First-principles data

tetragonal ordered InP0.5As0.5 [No. 115] by HSE06@PBE → calculated smallest direct gap 0.766 eV
defect chalcopyrite Ga2ZnS4, +2% (001) biaxial strain by PBEsol → electron effective mass 0.21 m_e
MnS2 [Pnnm] by LDA (remark: not the ground state; doubtful: it includes the strain energy of another functional's geometry) → formation energy -0.84 eV/atom [experiment: MnS2 (hauserite, Pa-3): formation enthalpy -223.8 kJ/mol (298.15 K)]
monoclinic ordered NiGe0.25Si0.75 [No. 6], uniaxial [010] strain of +1% by PBEsol → density of states within about 0.2 eV of the Fermi level 0.267 states/eV per atom, energy relative to the unstrained cell 0.451 meV/atom, uniaxial stress, positive in tension 1.353 GPa